Simulation summary

r2SCAN+rVV10//rev-vdW-DF2 predicts that the reaction Si2H6* + I* → SiH3SiH2* + HI* on Si-terminated TaSi2(10-12) precovered with 6.5 I per nm² (in-plane cell area 1.53 nm²) (remark: the same calculation in rev-vdW-DF2 missed its lab check on clean surfaces' barriers; the barrier may be too high, as the path starts above the reactants' lowest state; the surface itself rearranges; the layer rearranges into a higher form than its reference, and a lower one may exist; the search may have missed a lower arrangement of the layer; the clean surface was searched harder than the layer; only an estimate, as no saddle converged; it binds differently on the clean surface) has an energy of the transition state less that on the clean surface, both relative to the gas of 4.12 eV.

r2SCAN+rVV10//rev-vdW-DF2 predicts that SiCl/t-WSi$_2$(112) (Si-terminated) (remark: the same calculation in rev-vdW-DF2 missed its lab check) has a formation energy (against SiH4(g), HCl(g) and H2(g)) of -1.16 eV.

DFT-HSE06 gives Sn-site P in free-standing 1T-SnS$_2$ single layer a most stable charge with Fermi level in mid gap of 1 e, a highest stable charge of 1 e and a lowest stable charge of -1 e.

r2SCAN+rVV10//rev-vdW-DF2 gives an adsorbate layer of CH$_3$C on Mo$_5$Si$_3$(110) with Si termination (in-plane cell area 1.01 nm²) (remark: not checked against measurements; at best metastable in rev-vdW-DF2; a forced packing, past saturation) a mean formation energy per adsorbate (10.9 per nm², against CH4(g) and H2(g)) of 2.64 eV and a mean formation energy per adsorbate (11.9 per nm², against CH4(g) and H2(g)) of 2.98 eV.

r2SCAN-D4//ωB97X-D3(BJ) gives gaseous Mo(CH3O)(OH)F2 an energy of the singlet relative to the triplet of 34.6 kJ/mol.

unimolecular rate theory on r2SCAN-D4//PBE0-D3(BJ) gives gaseous chd (10 Pa in 100 Pa of N2, chd: 1,3-cyclohexadiene) (remark: the same calculation in ωB97M-V missed its lab check on main-group rates; faster routes may be missing) a log10 of an upper bound on the total one-step unimolecular decomposition rate in s⁻¹ (100 °C) of -23.2, a log10 of an upper bound on the total one-step unimolecular decomposition rate in s⁻¹ (200 °C) of -14.8, a log10 of an upper bound on the total one-step unimolecular decomposition rate in s⁻¹ (300 °C) of -9.3, a log10 of an upper bound on the total one-step unimolecular decomposition rate in s⁻¹ (400 °C) of -5.4 and a temperature at which an upper bound on the total one-step unimolecular decomposition rate reaches 0.01 s⁻¹ of 520 °C.

LAK on r2SCAN geometries predicts that an O atom (bonded to 2 Ga and 1 Zn; 3.13 Å from the defect) at interstitial H (charge +1; as a hydroxyl; nearest metals Zn at 2.3 Å, Zn at 2.4 Å, In at 2.5 Å, Ga at 2.7 Å and Ga at 3.4 Å) in InGaZnO$_4$ in a low-density amorphous state at 5.53 g/cm³ (remark: such values missed their lab check; a learned potential made the glass) has a quadrupole coupling C_Q of ¹⁷O of 5.11 MHz.

CCSD(T)//ωB97X-D3(BJ) gives the gas-phase dissociation GeH2(NMe2) → GeH(NMe2) + H (remark: not checked against measurements) a bond dissociation energy at 0 K of 1.65 eV.

rev-vdW-DF2 gives CH$_3$CH(O)CH$_2$NCH$_2$ adsorbed on Ni-terminated δ-Ni$_2$Si(100) (axes b < a < c) (remark: this method missed its lab check) a formation energy (against CH4(g), NH3(g), H2O(g) and H2(g)) of 2.94 eV.

one-shot HSE06 on r2SCAN+rVV10 orbitals and geometries gives a vacuum-separated Hf$_{0.5}$Zr$_{0.5}$O$_2$ (011) slab containing 12 cation planes and constructed from the non-centrosymmetric orthorhombic structure (space group Pca2_1) (polarization along c, alternating Hf and Zr planes, 1×2 supercell, 1 O²⁻ moved from the negative to the positive surface per 75 Å² cell) (remark: not checked against measurements; the k-mesh can miss a band edge) an ionisation energy (polarization's positive face) of 6.56 eV, an ionisation energy (polarization's negative face) of 6.56 eV, an electron affinity (polarization's positive face) of 1.91 eV, an electron affinity (polarization's negative face) of 1.91 eV and a theoretical band gap (counting any surface states) of 4.65 eV.

G0W0 from r2SCAN + r2SCAN relaxation energies gives barium at the tin position (Ba$_\text{Sn}$) in tetragonal rutile stannic oxide (remark: the host's gap may be too narrow; the carriers probably lie mostly on the host's atoms; a doubtful quasiparticle; not converged with the cell's size; not checked against measurements) a transition level above valence band (0/-1) of 1.01 eV.

DFT-HSE06 predicts that a nitrogen–vacancy defect pair (N$_\text{O}$–V$_\text{O}$) in beta-gallium(III) oxide (charge +2, spin 1/2, on the O site with 4 Ga at a mean 2.01 Å and the O site with 3 Ga at a mean 1.87 Å, about C1 symmetry, nucleus: O with 3 Ga at 1.84 to 1.96 Å, 2.96 Å from the atom with the most spin) has an isotropic ¹⁷O hyperfine coupling a of -4.47 MHz, an axial ¹⁷O hyperfine coupling b (A∥ = a + 2b) of -4.23 MHz, a quadrupole coupling eQVzz/h of ¹⁷O of 6.14 MHz, a field-gradient asymmetry η of 0.03, a net spin on the atom (in its Voronoi cell) of 0.023 electrons and a net s spin on the atom (in its PAW sphere) of 0.001 electrons.

scalar-relativistic r2SCAN predicts that a single gas-phase pair of neutral Br and In atoms (interaction energy as a fraction of the bare internuclear repulsion, lowest state identified) (remark: not checked against measurements) has a screening function (1.3 Å apart) of 0.00279, a screening function (1.4 Å apart) of 0.00196, a screening function (1.5 Å apart) of 0.00133, a screening function (1.6 Å apart) of 0.000864, a screening function (1.8 Å apart) of 0.000241 and a screening function (2 Å apart) of -0.000109.

DFT-r2SCAN gives YPtSn (Pnma) (lattice parameters b < a < c) a lattice constant a of 7.215 Å, a lattice constant b of 4.546 Å and a lattice constant c of 7.991 Å.

rev-vdW-DF2 predicts that an ordered monolayer of the carboxylic acid C7H6O2 (R-COOH → RCOO* + H*, R = phenyl, H* on a surface anion) on bare monoclinic HfO2(-111) (2.29 molecules per nm², 1 per cell) (remark: this kind of calculation missed its lab check) has a monolayer thickness (from the uncoated surface's top atom to the molecules', not counting H) of 5.7 Å.

DFT-r2SCAN predicts that monoclinic ZrO$_2$, space group P21/c, with Y on 3.12% and Nb on 3.12% of cation sites (fully relaxed, single Zr$_{30}$YNbO$_{64}$ SQS) (remark: not checked against measurements) has a shortest edge of the pseudocubic cell of 5.156 Å, a middle edge of the pseudocubic cell of 5.228 Å and a longest edge of the pseudocubic cell of 5.333 Å.